Computed values

| compound | space group | functional | net magnetization [μ_B/atom] |
|---|---|---|---|
| ZrTeF2 | P4/nmm | r2SCAN | 0.0 |
| Sc7AlN8 | R-3m | r2SCAN | 0.0 |